First-principles data

- isolated Ni atom dissolved in a-SiO$_2$ (OH:Si = 1:6), charge state q = -1, lowest-energy site per supercell, averaged over supercells: r2SCAN meta-GGA (remark: this method missed its lab check; the glass is a bond-switching model) shortest interatomic distance from Ni 1.60 Å
- an extra Ni atom in silicon-rich hydrogenated amorphous silicon nitride (SiN:H) with 13% H, charge -1, mean over cells' lowest sites: r2SCAN meta-GGA (remark: this method missed its lab check; the glass is a bond-switching model; charge or spin leaves the guest in some cells) shortest interatomic distance from Ni 1.88 Å